DFT results

SiMe3(OH) adsorbed on Si(100)-(2×1), with one OH and one H on each dimer, and every OH on the same side of the row, coverage 0.85 per nm², intact; rev-vdW-DF2//r2SCAN+rVV10 (remark: not checked against measurements); E_slab+ads − E_slab − E_ads,free: -0.82 eV
amorphous indium gallium zinc oxide with an atomic ratio of In:Ga:Zn = 2:1:1, O atom (bonded to 1 In, 1 Ga and 1 Zn; 3.63 Å from the defect) at an O vacancy (charge +2; the missing O was bonded to 1 In, 1 Ga and 1 Zn; nearest metals Ga at 2.1 Å, Zn at 2.1 Å, In at 2.3 Å, In at 3.7 Å and In at 3.8 Å); r2SCAN (remark: such values missed their lab check; a learned potential made the glass); ¹⁷O NMR quadrupolar coupling parameter C_Q: 4.06 MHz; asymmetry parameter η of the electric field gradient tensor: 0.45
elementary step SiHI2* → SiI2* + H* on the Ru/Si-terminated (110) surface of RuSi in the CsCl structure type; optB88-vdW//rev-vdW-DF2 (remark: the same calculation in rev-vdW-DF2 missed its lab check); activation energy from the adsorbed reactant: 0.80 eV
InGaZnO4 in the amorphous state, O atom (bonded to 2 In, 1 Ga and 1 Zn; 3.40 Å from the defect) at an O vacancy (charge +2; the missing O was bonded to 2 Ga and 1 Zn; nearest metals Ga at 2.3 Å, Zn at 2.6 Å, Ga at 3.0 Å, Ga at 3.4 Å and Zn at 3.4 Å); LAK on r2SCAN geometries (remark: such values missed their lab check; a learned potential made the glass); ¹⁷O NMR quadrupolar coupling parameter C_Q: -3.29 MHz
α-cristobalite SiO2(101) slab with single (Q3) silanols at a coverage of 4.9 nm⁻², Si atom (in a molecule with no bond to the surface; bonded to 3 H and N) of intact adsorbed SiH3(NiPr2), areal coverage of 0.61 per square nanometer; PBEsol ΔSCF on r2SCAN+rVV10 geometries (remark: its lab check passed, but had no case like this); Si 2p3/2 XPS binding energy referred to the vacuum level of the surface before adsorption and calibrated to a single measured peak: 106.69 eV; binding energy offset of the silicon 2p3/2 photoemission peak from the substrate's own peak: -1.71 eV
beta1-NiZn in P4/mmm; r2SCAN; unit-cell edge length a: 2.691 Å; lattice parameter c: 3.193 Å [observed: a = 2.76, c = 3.22 Å (β1, tetragonal AuCu type)]
gas-phase reaction Si(iPr)Cl3 → SiHCl3 + propene; ωB97M(2)//PBE0-D3(BJ) (remark: not checked against measurements); heat of reaction at 298 K (ΔH, negative if exothermic): 138.5 kJ/mol
bond-cleaving attack of water, assisted by F⁻, on the Si–N bond of the Si3N4 cluster model SiF3-NHSiH3 in the aqueous phase, associative pathway, 3 additional explicit waters, etchant concentration 1 mol/L; B3LYP-D4/C-PCM (remark: this method missed its lab check; another path, with a much lower barrier, may be taken instead; ωB97M-V's Si-N barriers are far below those from measured etch rates); increase in Gibbs energy at 25 °C across the pair of points setting the barrier in ωB97M-V: 62.4 kJ/mol